First-principles data

Compound, Symmetry, Case, Method, Remark, Mean separation of the defect's hydrogen atom from 2 neighbouring hafnium atoms [Å], Total magnetic moment (spin contribution) [μ_B]
HfO₂ (hafnia), "Pca2₁, No. 29", "V_O–Hᵢ center, C1-symmetric defect at the 3-fold O site, q = -3", DFT-r2SCAN, the structure may be metastable in r2SCAN, 1.897, 0